DFT results

| Formula | Case | Method | Remark | Result |
|---|---|---|---|---|
| P42/nmc tetragonal Hf<sub>0.5</sub>Zr<sub>0.5</sub>O<sub>2</sub> containing 6.25% silicon on the metal sites | clamped to the polar phase's (001) plane at +2% biaxial strain, in its own lowest orientation, one quasi-random Hf15Zr15Si2O64 cell | r2SCAN+rVV10 | the tetragonal cell is distorted, and is tetragonal only on average | mean Bader charge of Si 3.31 e; mean Bader charge of Hf 2.73 e; mean Bader charge of Zr 2.69 e; mean Bader charge of O -1.37 e |
| tetragonal (P42/nmc) ZrO2 with Si on 6.25% of the cation sites | clamped to the polar phase's (001) plane at +2% biaxial strain, in its own lowest orientation, one quasi-random Zr30Si2O64 cell | r2SCAN+rVV10 | the tetragonal cell is distorted, and is tetragonal only on average | mean Bader charge of Si 3.31 e; mean Bader charge of Zr 2.69 e; mean Bader charge of O -1.36 e |
| polar orthorhombic (Pca21) HfO2 with Si on 6.25% of the cation sites | (001) film at +1% biaxial strain, one quasi-random Hf30Si2O64 cell | r2SCAN+rVV10 | the polar phase is strongly distorted | mean Bader charge of Si 3.30 e; mean Bader charge of Hf 2.73 e; mean Bader charge of O -1.38 e |